clean Ti(0001) surface, surface Ti atom (bonded to H and 9 Ti; 0.1 Å below the adsorbate-free surface's top heavy atom) beside reacted iPrOH (split into C3H7O (on Ti) and H (on Ti)), θ = 0.84 nm⁻² by r²SCAN+rVV10 (remark: other products may be lower) => d_Ti-H 1.84 angstrom, smallest bonded Ti–Ti distance 2.75 angstrom, maximum Ti–Ti bond length 2.93 angstrom
TiSi2(001) (Strukturbericht C54, clean surface), surface Ti atom (bonded to H and 8 Si, and to C of the adsorbate; level with the adsorbate-free surface's top heavy atom) beside intact adsorbed Ta(NtBu)(NEt2)3, θ = 0.64 nm⁻² by r²SCAN+rVV10 (remark: the thin slab distorts; the surface is metastable, as it has a lower form; partly dissociated, with a bond stretched by over 18%; at best metastable, as a reacted form is lower; a bond of the surface opens) => d_Ti-H 2.15 angstrom, Ti-Si bond length (min) 2.56 angstrom, longest Ti-Si bond distance 2.84 angstrom, surface–adsorbate Ti–C bond length 2.69 angstrom